DFT results

Formula  Case  Method  Remark  Log10 of the forward rate constant in s⁻¹ (200 °C)  Log10 of the forward rate constant in s⁻¹ (300 °C)  Log10 of the forward rate constant in s⁻¹ (400 °C)  Log10 of the backward rate constant in s⁻¹ (300 °C, per site at unit coverages)
CH3OH* → CH3O* + H* on Mo(110) already carrying 2.7 × 10¹⁴ CH2CHCH2/cm²  cell cross-section 1.12 nm^2  harmonic transition-state theory on r2SCAN+rVV10//rev-vdW-DF2  the same calculation in rev-vdW-DF2 missed its lab check on clean surfaces' barriers  11.6  11.9  12.1  -3.3
splitting of CH3NH* into co-products CH3* and NH* on the (10-11) face of ruthenium  -  harmonic transition-state theory on RPBE//rev-vdW-DF2  -  0.1  2.5  4.1  -4.9